Calculated properties

Q: What does LDA give for InAlPBi (P-4m2, No. 115)?
A: The heat of formation is -0.1 eV atom⁻¹.

Task: estimate the HSE06 result for Ga4PN2Sb (R3m, No. 160).
Answer: heat of formation -0.1 eV atom⁻¹

Task: estimate the LDA result for AlInPSb (R3m, No. 160) (remark: doubtful: it includes the strain energy of another functional's geometry).
Answer: heat of formation -0.1 eV atom⁻¹

Task: estimate the HSE06 result for TaYAs (I4/mmm, No. 139).
Answer: heat of formation -1.0 eV atom⁻¹

Task: estimate the PBEsol result for IrSiGe (Pmn2_1, No. 31).
Answer: heat of formation -0.4 eV atom⁻¹

Task: estimate the PET-OMAD-S+D3(BJ) (machine-learned potential) result for Sr2ZnNBi (P2_1/m, No. 11).
Answer: heat of formation -0.8 eV atom⁻¹

Task: estimate the PET-MAD-S 1.6 (machine-learned potential) result for ordered ZrSi0.75Ge1.25 (Cm, No. 8).
Answer: heat of formation -0.6 eV atom⁻¹

Task: estimate the r²SCAN+SOC result for Cs2ThPbS4 (P2/m).
Answer: heat of formation -1.6 eV atom⁻¹

Task: estimate the TPSS result for Mg3BeN2O (P4/mmm).
Answer: heat of formation -1.4 eV atom⁻¹

Q: What does r²SCAN+D3(BJ) give for GaAgGeO4 (I-4, No. 82) (remark: doubtful: it includes the strain energy of another functional's geometry)?
A: The heat of formation is -1.5 eV atom⁻¹.

Q: What does AM05 give for CuMg3Ca2 (R-3m, No. 166)?
A: The heat of formation is -0.1 eV atom⁻¹.

Task: estimate the PBEsol result for Cu2LiTlBr4 (I222, No. 23).
Answer: heat of formation -0.8 eV atom⁻¹

Task: estimate the HSE06 result for HfZr3Nb2N6 (P-6m2).
Answer: heat of formation -1.6 eV atom⁻¹

Q: What does HSE06 give for SnZr3H (Pm-3m, No. 221)?
A: The heat of formation is -0.5 eV atom⁻¹.

Q: What does r2SCAN give for HgZnCuBS4 (I-4, No. 82)?
A: The heat of formation is -0.5 eV atom⁻¹.

Q: What does LAK give for TlCs4Br5 (I4, No. 79) (remark: doubtful: it includes the strain energy of another functional's geometry)?
A: The heat of formation is -2.0 eV atom⁻¹.

Task: estimate the PBEsol result for In3Al2As2Bi3 (Imm2, No. 44).
Answer: heat of formation 0.0 eV atom⁻¹

Q: What does LDA give for In5N4 (R-3m, No. 166) (remark: doubtful: it includes the strain energy of another functional's geometry)?
A: The heat of formation is 0.0 eV atom⁻¹.

Task: estimate the HSE06 result for Ge11C5 (P3m1, No. 156) (remark: doubtful: it includes the strain energy of another functional's geometry).
Answer: heat of formation 1.1 eV atom⁻¹

Task: estimate the PET-OMat-S (machine-learned potential) result for Zn5S2SeTe2 (C2/m, No. 12).
Answer: heat of formation -0.3 eV atom⁻¹

Task: estimate the PET-OMAD-S (machine-learned potential) result for HfSi5C6 (R3, No. 146).
Answer: heat of formation -0.2 eV atom⁻¹

Q: What does PET-OMat-S (machine-learned potential) give for Cu2GeSSe2 (Cmc21)?
A: The heat of formation is -0.3 eV atom⁻¹.

Task: estimate the MS-B86bl result for Hg3Se2Te (P3m1, No. 156).
Answer: heat of formation -0.2 eV atom⁻¹

Task: estimate the LDA result for Ga4HgAs4Se (R3m, No. 160) (remark: doubtful: it includes the strain energy of another functional's geometry).
Answer: heat of formation -0.3 eV atom⁻¹